First-principles data

Within LDA, an isolated sheet of ordered WS0.5Te1.5 in #6 (2 layers thick) is found to have an electronic density of states near the Fermi level (within about 0.2 eV) of 0.210 states/eV per atom.

AuCuF6 in C2 was studied in r2SCAN, where its lattice parameter a equals 4.890 Å, its lattice constant b equals 8.467 Å, its unit-cell parameter c equals 4.763 Å, its mass per unit volume equals 6.307 g cm⁻³, its average nearest-neighbour interatomic distance equals 1.967 Å and its average nearest-neighbor distance around Au (CN = 6) equals 2.016 Å.

Within LDA, a Zr3Pt2PdZn3(10-10) slab in #189 (6.2 Å slab) is found to have an electronic density of states near the Fermi level (within about 0.2 eV) of 0.900 states/eV per atom.

BeTl2SiTe4 in #121 was studied in HSE06, where its V/N equals 30.1 Å³/atom.

The point defect P_S in TiS (titanium(II) sulfide) in #194 (1 of 18 replaced) was studied in r2SCAN, where its electronic density of states near the Fermi level (within about 0.4 eV) equals 0.624 states/eV per atom.

The point defect O_i⁰ in Hf4GePN2 in #187 (periodic cell with 32 atoms) was studied in rMS-RPBEl, where its electronic density of states near the Fermi level (within about 0.4 eV) equals 0.302 states/eV per atom.

Within PBEsol, the (10-10) surface of Mg3IrGa3Ge2 in P-62m (17.7 Å film) is found to have a work function Φ of 3.95 eV.

Within BEEF-vdW, Pt substituting for Ni in L12 Ni3Fe in Pm-3m (1 in 24) (remark: doubtful: it includes the strain energy of another functional's geometry) is found to have a substitution energy E_sub of -0.18 eV.

The point defect Sb_W in scheelite calcium tungsten oxide (12.5% Sb doping) was studied in N12-SX, where its calculated widest DOS gap near the Fermi level EF equals 5.331 eV, its calculated ε(lowest unoccupied) − ε(highest occupied) equals 0.000 eV, its total magnetic moment per cell equals 1 Bohr magnetons and its highest spin magnetic moment among all atomic sites equals 0.116 Bohr magnetons.

Within r2SCAN+rVV10, a sheet of La2GeI2 in P-3m1 (2 layers) is found to have a cleavage energy Ecl of 0.20 J/m^2.

Within PBEsol, NbRu2Fe in #123 is found to have an elastic stiffness c12 of 213.3 GPa, an elastic stiffness c13 of 177.4 GPa, an elastic stiffness c33 of 350.6 GPa, an elastic stiffness c44 of 97.41 GPa, a highest spin magnetic moment among all atomic sites of 3.091 Bohr magnetons and a Poisson's ratio νH in the Hill approximation of 0.329.

La2AlInO2 in P4mm was studied in r2SCAN, where its electronic density of states near the Fermi level (within about 0.4 eV) equals 0.422 states/eV per atom and its excess enthalpy over a mechanical mixture of P4/nmm LaInO and P4/nmm LaAlO equals 4.451 meV/atom.

In3Sn5 in #47 was studied in r2SCAN, where its electronic density of states near the Fermi level (within about 0.4 eV) equals 0.499 states/eV per atom.

The point defect Pd_Cd in wurtzite cadmium selenide (1 of 18 replaced) was studied in HSE06, where its total magnetic moment per cell equals 2 Bohr magnetons and its highest spin magnetic moment among all atomic sites equals 0.955 Bohr magnetons.

The point defect In_Zr⁰ in Sc5ZrIn4 in #123 (40-atom supercell, elemental reference states) was studied in PET-OMat-S (machine-learned potential), where its E_form equals -0.55 eV.

Within r2SCAN+SOC, MgLaPd2Ge2 in #164 is found to have a V/N of 19.5 Å³/atom.